Calculated properties

MnTa7Ti4 (#131) by r²SCAN → magnetic moment per atom 0.09 μB per atom
NiCu2O4 (#15) by r²SCAN+U → magnetic moment per atom 0.00 μB per atom